With DFT (LDA), we obtain for SnSi4Ge2C [Cm, No. 8] (-1.5% biaxial strain parallel to (001)) a calculated VBM–CBM gap of 0.00 eV.
Calculations on Zn3IrAu2 [P4/mmm, No. 123] with r2SCAN+D3(BJ)-ATM yield a cell volume per atom of 14.8 Å³ per atom.
With PET-OMAD-S (machine-learned potential), we obtain for In2GaAlP4 [P3m1, No. 156] an E_form of -0.31 eV per atom.
With PET-OMAD-S (machine-learned potential), we obtain for RbLiZnF6 [P312, No. 149] (uniaxial strain ∥ [0001]: -1.5%) (remark: without LO-TO splitting) a maximum zone-center phonon frequency (no LO-TO splitting) of 471 cm-1.
Calculations on 2-MnP4 (+2% (010) biaxial strain, out-of-plane dimension fixed) with DFT (LDA) yield a calculated VBM–CBM gap of 0.39 eV. In the lab, unstrained MnP4 (monoclinic 8-layer (8L), C2/c) shows a band gap of 0.28 eV (single crystal, thermal gap, twice the resistivity activation energy, resistivity vs temperature).
Calculations on NiCr2SnO6 [R3, No. 146] with r2SCAN+rVV10 yield an E_form of -2.02 eV per atom.
Calculations on Pt5SnSb [P4/mmm] with DFT (r2SCAN) yield an E_form of -0.34 eV per atom.
With DFT-PBEsol, we obtain for Zr3VC4 [Cmmm] a minimum optical phonon frequency ω_min at the Γ point (imaginary modes negative) of 120.3 cm-1.
With HISS, we obtain for Zr2AgIn [Pmmm, No. 47] a polycrystalline transverse sound velocity of 2.422 km s⁻¹ and a Debye temperature from elastic wave velocities of 292.6 K.
With DD-r2SCANH, we obtain for K2CdSiTe4 [I-42m, No. 121] a calculated VBM–CBM gap of 2.28 eV.
Calculations on MgZn2Cl6 [C2/m, No. 12] with r2SCAN+D3(BJ) yield a cell volume per atom of 21.4 Å³ per atom.
With DFT-PBEsol, we obtain for ScZr2HgN [P4/mmm, No. 123] a minimum optical phonon frequency ω_min at the Γ point (imaginary modes negative) of 104.0 cm-1.
Calculations on InAl2GaAs2Sb2 [Pm, No. 6] (+0.75% biaxial strain parallel to (010)) with MS0 yield a cell volume per atom of 27.7 Å³ per atom.
With DFT (r2SCAN), we obtain for W3MoRu2 [Cmmm] (on the lattice of Nb3MoRu2) a density of states within about 0.2 eV of the Fermi energy of 0.904 states/eV per atom, an unscreened plasma energy averaged over polarisation directions of 4.147 eV and a mean ρ0 × λ over crystal directions of 10.54 10⁻¹⁶ Ω m².
With DFT-PBEsol, we obtain for MgGa2SeS2Te [P1, No. 1] a minimum optical phonon frequency ω_min at the Γ point (imaginary modes negative) of 71.04 cm-1, an average electronic part of the relative permittivity of 6.791 and an isotropically averaged refractive index n(λ → ∞) of 2.606.
Calculations on MnGaSi [I4/mmm, No. 139] (-1% biaxial strain parallel to (001)) with HISS yield a cell volume per atom of 12.7 Å³ per atom.
With PBE0, we obtain for AlN [F-43m] a calculated VBM–CBM gap of 5.29 eV. Experiment gives it a band gap of 5.34 eV (zincblende).
With r2SCAN+SOC, we obtain for NbRh5 [Cmmm] (-2.4% biaxial strain in the (001) plane) a cell volume per atom of 13.9 Å³ per atom.
Calculations on InSnSb [P3m1, No. 156] (uniaxial strain ∥ [0001]: -1.5%) with hybrid DFT (HSE06) yield a cell volume per atom of 29.3 Å³ per atom.
With PET-OMAD-S (machine-learned potential), we obtain for CaAg5 [P6/mmm, No. 191] an E_form of -0.15 eV per atom.
With DFT (r2SCAN), we obtain for pyrochlore Lu2Ge2O7 [Fd-3m] (remark: without LO-TO splitting) a maximum zone-center phonon frequency (no LO-TO splitting) of 783 cm-1.
With DFT-PBEsol, we obtain for CdZn4S3Se2 [R3m, No. 160] a Debye temperature from elastic wave velocities of 284.5 K.
Calculations on CsAg2RhF6 [R-3] (+1.6% uniaxial strain along [11-20]) with DFT (r2SCAN) yield a calculated smallest direct gap of 2.359 eV.
Calculations on antiperovskite La3AlC with DFT (LDA) yield a calculated VBM–CBM gap of 0.00 eV.